Calculated properties

* the reaction Rh(cod)* → Rh(cyclo[CCH2CH2CHCHCH2CH2CH])* + H* on Rh(100), cod: 1,5-cyclooctadiene: rev-vdW-DF2 (remark: this method missed its lab check) ETS − EIS, with the adsorbed reactant as initial state 0.39 eV
* surface reaction Ir(CH2CHCH2)(CO)3_ads → Ir(CO)3_ads + CH2CHCH2_ads over Ir(100): RPBE//rev-vdW-DF2 (remark: it probably has a faster way to split) ETS − EIS, with the adsorbed reactant as initial state 0.42 eV, apparent activation energy relative to the gas-phase reactant -2.57 eV
* the reaction HCOOH* → HCOO* + H* on Ru(0001) precovered with 1.3 dmpd per nm², 1.59 nm² cell, dmpd: 2,4-dimethylpentadienyl: rev-vdW-DF2 (remark: this method missed its lab check on clean surfaces' barriers) ETS − EIS, with the adsorbed reactant as initial state 0.15 eV, reverse activation barrier from the separately adsorbed products 1.31 eV